Relaxed structures from a DFT study of the reaction Rh(acac)(CO)2* → Rh(acac)(CO)* + CO* on Rh(211) precovered with 7.9 NH per nm²

They can include metastable forms and reference structures, such as a clean host or a free molecule. Learned potentials proposed many of the starting structures, and made any amorphous part.

A slab (H14N14Rh120), relaxed in rev-vdW-DF2 with the first 60 atoms held:
148
Lattice="13.4753 0 0 -2.6951 13.2031 0 0 0 27.5" pbc="T T F"
Rh 6.738 0 6
Rh -0.27 1.32 6
Rh 6.199 2.641 6
Rh -0.808 3.961 6
Rh 5.66 5.281 6
Rh -1.347 6.601 6
Rh 5.121 7.922 6
Rh -1.887 9.242 6
Rh 4.582 10.562 6
Rh -2.426 11.883 6
Rh 2.156 0.44 6.778
Rh 8.624 1.76 6.778
Rh 1.617 3.081 6.778
Rh 8.085 4.401 6.778
Rh 1.078 5.721 6.778
Rh 7.546 7.042 6.778
Rh 0.539 8.362 6.778
Rh 7.007 9.682 6.778
Rh 0 11.002 6.778
Rh 6.468 12.323 6.778
Rh 11.05 0.88 7.556
Rh 4.043 2.2 7.556
Rh 10.511 3.521 7.556
Rh 3.504 4.841 7.556
Rh 9.972 6.161 7.556
Rh 2.965 7.482 7.556
Rh 9.433 8.802 7.556
Rh 2.426 10.122 7.556
Rh 8.894 11.443 7.556
Rh 1.887 12.763 7.556
Rh 0 0 8.334
Rh 6.468 1.32 8.334
Rh -0.539 2.641 8.334
Rh 5.929 3.961 8.334
Rh -1.078 5.281 8.334
Rh 5.39 6.601 8.334
Rh -1.617 7.922 8.334
Rh 4.851 9.242 8.334
Rh -2.156 10.562 8.334
Rh 4.312 11.883 8.334
Rh 8.894 0.44 9.112
Rh 1.887 1.76 9.112
Rh 8.355 3.081 9.112
Rh 1.347 4.401 9.112
Rh 7.816 5.721 9.112
Rh 0.808 7.042 9.112
Rh 7.277 8.362 9.112
Rh 0.27 9.682 9.112
Rh 6.738 11.002 9.112
Rh -0.269 12.323 9.112
Rh 4.312 0.88 9.89
Rh 10.78 2.2 9.89
Rh 3.773 3.521 9.89
Rh 10.241 4.841 9.89
Rh 3.234 6.161 9.89
Rh 9.702 7.482 9.89
Rh 2.695 8.802 9.89
Rh 9.163 10.122 9.89
Rh 2.156 11.443 9.89
Rh 8.624 12.763 9.89
Rh 6.182 2.637 10.633
Rh 5.671 5.281 10.645
Rh 12.121 6.59 10.638
Rh 4.58 10.565 10.625
Rh 6.726 0.004 10.674
Rh 13.189 1.317 10.661
Rh 12.646 3.954 10.685
Rh 5.108 7.93 10.66
Rh 11.581 9.239 10.66
Rh 11.033 11.886 10.679
Rh 8.599 1.762 11.433
Rh 1.595 3.08 11.441
Rh 8.056 4.396 11.412
Rh 1.06 5.702 11.412
Rh 7.546 7.045 11.384
Rh 0.514 8.36 11.396
Rh 0 11.009 11.392
Rh 6.447 12.329 11.424
Rh 2.127 0.42 11.466
Rh 6.985 9.665 11.455
Rh 11.018 0.877 12.17
Rh 4.022 2.197 12.156
Rh 10.485 3.511 12.152
Rh 3.526 4.844 12.167
Rh 9.942 6.16 12.178
Rh 2.973 7.471 12.167
Rh 9.432 8.811 12.173
Rh 2.402 10.133 12.155
Rh 8.899 11.436 12.182
Rh 1.886 12.766 12.179
Rh 5.916 3.92 13.042
Rh 5.367 6.594 13.019
Rh -1.586 7.878 13.002
Rh 4.841 9.283 13.027
Rh 4.326 11.885 13.023
Rh 13.431 0.016 13.085
Rh 6.44 1.309 13.074
Rh 12.38 5.288 13.123
Rh 11.264 10.536 13.058
Rh 12.886 2.608 13.171
Rh 8.393 3.121 13.714
Rh 7.793 5.714 13.742
Rh 0.879 7.127 13.695
Rh 6.756 11.016 13.719
Rh 8.795 0.432 13.781
Rh 1.927 1.74 13.758
Rh 0.278 9.638 13.791
Rh 1.47 4.478 13.883
Rh 7.217 8.335 13.93
Rh -0.309 12.297 13.887
Rh 2.701 8.79 14.45
N -0.322 4.072 14.465
Rh 3.261 6.277 14.496
Rh 9.763 7.501 14.513
Rh 2.238 11.405 14.543
N 12.664 1.153 14.623
N 5.727 2.547 14.579
Rh 10.193 4.911 14.591
N 11.51 6.506 14.641
Rh 9.151 10.124 14.594
N 3.996 10.368 14.628
Rh 4.364 0.904 14.717
Rh 3.834 3.53 14.699
N 6.385 6.702 14.687
N -1.127 10.662 14.678
Rh 8.57 12.815 14.733
Rh 10.7 2.184 14.764
H -0.208 1.271 15.447
H 6.338 2.674 15.394
H -0.703 4.017 15.423
N 7.748 11.195 15.439
N 9.724 0.632 15.504
N 2.863 1.976 15.497
N 9.312 3.418 15.46
N 2.562 4.8 15.539
H -1.355 6.655 15.455
N 8.456 8.523 15.51
H 4.592 10.511 15.453
N 0.917 12.465 15.475
H 6.005 6.577 15.634
H -1.475 10.551 15.639
H 9.313 0.526 16.441
H 2.473 1.905 16.446
H 8.866 3.348 16.382
H 7.343 11.089 16.378
H 0.53 12.335 16.417
H 2.212 4.73 16.502
H 8.096 8.406 16.465
